DFT results

[r2SCAN] TlAsOF₄ (No. 14): field gradient Vzz (Tl) = -3.53 ×10²¹ V/m², field gradient's asymmetry (Tl) = 0.30, field gradient Vzz (As) = 6.22 ×10²¹ V/m², field gradient's asymmetry (As) = 0.41, quadrupole coupling size (As) = 46.8 MHz, highest NQR line (As) = 24.0 MHz
[r2SCAN+rVV10] AgHBr (No. 69): field gradient Vzz (Br) = 10.6 ×10²¹ V/m², field gradient's asymmetry (Br) = 0.02, quadrupole coupling size (Br) = 79.2 MHz, highest NQR line (Br) = 39.6 MHz
[r2SCAN] Fe2Pt5Al (Pbam): field gradient Vzz (Fe) = 5.09 ×10²¹ V/m², field gradient's asymmetry (Fe) = 0.45, field gradient Vzz (Al) = 1.85 ×10²¹ V/m², field gradient's asymmetry (Al) = 0.10, quadrupole coupling size (Al) = 6.57 MHz, highest NQR line (Al) = 1.97 MHz
[r2SCAN+rVV10] K₄I₃Cl (No. 65): field gradient Vzz (Cl) = 0.69 ×10²¹ V/m², field gradient's asymmetry (Cl) = 0.81, quadrupole coupling size (Cl) = 1.36 MHz, highest NQR line (Cl) = 0.748 MHz
[r2SCAN] intermetallic Ca₂InAl (No. 123): field gradient Vzz (Ca) = 0.01 ×10²¹ V/m², field gradient Vzz (In) = 0.29 ×10²¹ V/m², field gradient's asymmetry (In) = 0.00, quadrupole coupling size (In) = 5.37 MHz, highest NQR line (In) = 0.895 MHz, field gradient Vzz (Al) = -0.05 ×10²¹ V/m²
[r2SCAN] intermetallic SrRhGa₂ (No. 166): field gradient Vzz (Ga) = 11.3 ×10²¹ V/m², field gradient's asymmetry (Ga) = 0.00, quadrupole coupling size (Ga) = 46.6 MHz, highest NQR line (Ga) = 23.3 MHz
[r2SCAN] intermetallic Li₃AgHg (No. 15): field gradient Vzz (Ag) = 2.91 ×10²¹ V/m², field gradient's asymmetry (Ag) = 0.32
[r2SCAN+rVV10] rubidium lead bromide (RbPb₂Br₅) (No. 140): field gradient Vzz (Rb) = 0.35 ×10²¹ V/m², field gradient's asymmetry (Rb) = 0.00, quadrupole coupling size (Rb) = 1.13 MHz, highest NQR line (Rb) = 0.567 MHz, field gradient Vzz (Pb) = 15.0 ×10²¹ V/m², field gradient's asymmetry (Pb) = 0.69
[r2SCAN+rVV10] La3CBi (Pm-3m): field gradient Vzz (La) = -39.7 ×10²¹ V/m², field gradient's asymmetry (La) = 0.00, quadrupole coupling size (La) = 198 MHz, highest NQR line (La) = 42.3 MHz, field gradient Vzz (C) = 0.00 ×10²¹ V/m², field gradient Vzz (Bi) = 0.00 ×10²¹ V/m²
[r2SCAN+U] CaNi₃P₄O₁₄ (No. 14): field gradient Vzz (Ca) = -2.35 ×10²¹ V/m², field gradient's asymmetry (Ca) = 0.66, quadrupole coupling size (Ca) = 2.32 MHz, highest NQR line (Ca) = 0.474 MHz
[r2SCAN] intermetallic Cu₂Zn₇ (No. 162): field gradient Vzz (Cu) = 0.95 ×10²¹ V/m², field gradient's asymmetry (Cu) = 0.00, quadrupole coupling size (Cu) = 5.03 MHz, highest NQR line (Cu) = 2.52 MHz
[r2SCAN+U] sodium vanadium fluoride (NaV₃F₁₀) (No. 15): field gradient Vzz (Na) = -2.49 ×10²¹ V/m², field gradient's asymmetry (Na) = 0.05, quadrupole coupling size (Na) = 6.26 MHz, highest NQR line (Na) = 3.13 MHz
[r2SCAN] lanthanum molybdenum nitride (LaMoN₃) (No. 40): field gradient Vzz (La) = 21.8 ×10²¹ V/m², field gradient's asymmetry (La) = 0.35, quadrupole coupling size (La) = 109 MHz, highest NQR line (La) = 23.0 MHz, field gradient Vzz (Mo) = -8.12 ×10²¹ V/m², field gradient's asymmetry (Mo) = 0.54
[r2SCAN] HgScC₂O₆ (No. 2): field gradient Vzz (Sc) = -2.20 ×10²¹ V/m², field gradient's asymmetry (Sc) = 0.31, quadrupole coupling size (Sc) = 11.7 MHz, highest NQR line (Sc) = 2.48 MHz
[r2SCAN+rVV10] LuCs₃As₂S₈ (No. 2): field gradient Vzz (Lu) = -13.7 ×10²¹ V/m², field gradient's asymmetry (Lu) = 0.40, quadrupole coupling size (Lu) = 1156 MHz, highest NQR line (Lu) = 244 MHz
[r2SCAN+rVV10] silver indium aluminum selenide (AgInAl₄Se₈) (No. 5): field gradient Vzz (Ag) = -1.43 ×10²¹ V/m², field gradient's asymmetry (Ag) = 0.90, field gradient Vzz (In) = 4.10 ×10²¹ V/m², field gradient's asymmetry (In) = 0.52, quadrupole coupling size (In) = 76.5 MHz, highest NQR line (In) = 12.5 MHz
[r2SCAN] CeLiPO (No. 129): field gradient Vzz (Li) = -0.06 ×10²¹ V/m², field gradient's asymmetry (Li) = 0.00, quadrupole coupling size (Li) = 0.058 MHz, highest NQR line (Li) = 0.029 MHz, field gradient Vzz (P) = -0.49 ×10²¹ V/m², field gradient's asymmetry (P) = 0.00
[r2SCAN+rVV10] La₄P₂Te (No. 166): field gradient Vzz (P) = 0.34 ×10²¹ V/m², field gradient's asymmetry (P) = 0.00, field gradient Vzz (Te) = 2.36 ×10²¹ V/m², field gradient's asymmetry (Te) = 0.00
[r2SCAN] yttrium iron silicide (Y₂Fe₃Si₅) (No. 128): field gradient Vzz (Y) = 4.32 ×10²¹ V/m², field gradient's asymmetry (Y) = 0.45
[r2SCAN] Cs3NbF6 (P-1): field gradient Vzz (Nb) = -11.7 ×10²¹ V/m², field gradient's asymmetry (Nb) = 0.15, quadrupole coupling size (Nb) = 90.2 MHz, highest NQR line (Nb) = 15.0 MHz
[r2SCAN+U] bismuth iron chromium oxide (BiFeCr₂O₈) (No. 12): field gradient Vzz (Bi) = -7.68 ×10²¹ V/m², field gradient's asymmetry (Bi) = 0.97, quadrupole coupling size (Bi) = 78.4 MHz, highest NQR line (Bi) = 12.0 MHz, field gradient Vzz (Fe) = 3.99 ×10²¹ V/m², field gradient's asymmetry (Fe) = 0.46
[r2SCAN] intermetallic Y₄MgIr (No. 216): field gradient Vzz (Mg) = -0.23 ×10²¹ V/m², field gradient's asymmetry (Mg) = 0.00, quadrupole coupling size (Mg) = 1.12 MHz, highest NQR line (Mg) = 0.335 MHz
[r2SCAN+rVV10] BiAgSeS (No. 186): field gradient Vzz (Ag) = -6.22 ×10²¹ V/m², field gradient's asymmetry (Ag) = 0.00, field gradient Vzz (Bi) = -0.114 ×10²¹ V/m², field gradient's asymmetry (Bi) = 0.00, quadrupole coupling size (Bi) = 1.16 MHz, highest NQR line (Bi) = 0.194 MHz
[r2SCAN] intermetallic AgAu₅Zn₃ (No. 193): field gradient Vzz (Ag) = -3.27 ×10²¹ V/m², field gradient's asymmetry (Ag) = 0.00, field gradient Vzz (Zn) = 3.19 ×10²¹ V/m², field gradient's asymmetry (Zn) = 0.17, quadrupole coupling size (Zn) = 9.42 MHz, highest NQR line (Zn) = 2.81 MHz